Crystal  Space group  System  Functional  Remark  Change in the rigid work of separation per N atom (from the pure crystal's) [eV]  Peak traction (in rigid separation, estimated at r2SCAN's peak opening) [GPa]  Relative change in the peak traction (from the pure crystal's, estimated at r2SCAN's peak opening) [%]
MoSi2  I4/mmm  (001) cleavage through a layer of substitutional N on Si sites, C11b structure, N sheet of 2.44 nm⁻² or 1 per 4 primitive surface cells, uncharged cell, fracture plane between atomic layers spaced 1.33 Å, Si outermost on each face  r²SCAN+rVV10 on r²SCAN geometries  not checked against measurements  -2.57  30.6  -15.9